DFT results

Calculations on Pa3NbSb5 (space group P63/mcm) with r2SCAN+rVV10 yield an energy of formation of -0.61 eV/atom. With r2SCAN meta-GGA, we obtain for ZnGdBr4Cl (space group P4/n) an energy of formation of -1.71 eV/atom.